Simulation summary

crystal  space group  theory  calculated band gap [eV]
monoclinic AgAuI2Cl2  No. 15  DFT-HSE06  1.5
monoclinic Cr2GeSe4  No. 12  DFT-HSE06  0.5